DFT results

According to r2SCAN+rVV10, the band of the bend of GeH bonded to Ge and two Si (4 modes per cell) at the reacting site after the step H* + H* → H2(g) (with one atom from each of two neighbouring top atoms that aren't dimerised (GeH-H and GeH-H); each site atom also has an outer H) on Si(001)-(2×1):H surface (2.4 nm² cell) (remark: the product may have lower forms) has an intensity-weighted ⟨ν̃_harm⟩ of 569 cm^-1 and a harmonic frequency ω of the deuterated analog (D for H) of 406 cm^-1.
At the rev-vdW-DF2 level, the band of the antisymmetric C-H stretch of CH3 bonded to Si (16 modes per cell) on α-cristobalite SiO2(101) with 4.9 Si-CH3 per nm² (1.6 nm² cell) (remark: such values missed their lab check in r2SCAN+rVV10) shows an intensity-weighted ⟨ν̃_harm⟩ of 3027 cm^-1.